| Compound | Symmetry | System | Theory | Remark | Substitution energy E_sub [eV] |
|---|---|---|---|---|---|
| ullmannite-type IrBiSe | - | substitutional Pb on the Bi site (PbBi), 1 in 8 | GGA-PBEsol | doubtful | 0.63 |
| rock-salt InP | Fm-3m, No. 225 | substitutional Te on the In site (TeIn), 1 in 27 | BLYP | doubtful: it includes the strain energy of another functional's geometry | 0.66 |
| gamma-Mg2GeO4 | - | substitutional Sn on the Ge site (SnGe), 1 in 8 | GGA-PBEsol | - | 0.69 |
| Nb3Mo3PtAl | R3, No. 146 | substitutional Pb on the Al site (PbAl), 1 in 4 | HSE | - | 1.82 |